| Crystal | Case | Method | Remark | Shortest bond from adsorbate N to surface W [Å] |
|---|---|---|---|---|
| 1,2,4-triazole adsorbed on W(110), with half a layer of O in threefold hollows (2×1) | coverage 0.88 per nm², intact | vdW-DF2 | at best metastable, as a reacted form is lower in r2SCAN+rVV10 | 2.35 |